Calculated properties

According to transition-state theory on rev-vdW-DF2//r2SCAN+rVV10, the etch step (*O)2SiF2 + H2O(g) → (*O)SiF2(OH) + *OH (H2O breaking the Si-O back bond; once the site has reacted with 1 HF) on amorphous SiO₂ with an areal fluorine density of 4.1 atoms/nm² (at the Si that starts bonded to F at 1.56, F at 1.57, O at 1.60 and O at 1.60 Å, whose 1.60 Å bond breaks, 1.45 nm² cell) (remark: r2SCAN+rVV10 missed its lab check on barriers; one patch of a glass that a learned potential made; one site of one small amorphous model; the surface is metastable, as it has a lower form) has a log10 of the rate of crossing the barrier in s⁻¹ (from the gas at 1 Torr, per free site, 25 °C) of -8.6, a log10 of the rate of crossing the barrier in s⁻¹ (from the gas at 1 Torr, per free site, 250 °C) of -4.1, a log10 of the rate of crossing the barrier in s⁻¹ (from the gas at 1 Torr, per free site, 600 °C) of -1.6, a log10 of the rate constant of crossing the barrier in s⁻¹ (from the adsorbed state, 25 °C) of -3.8, a log10 of the rate constant of crossing the barrier in s⁻¹ (from the adsorbed state, 250 °C) of 3.0 and a log10 of the rate constant of crossing the barrier in s⁻¹ (from the adsorbed state, 600 °C) of 6.6.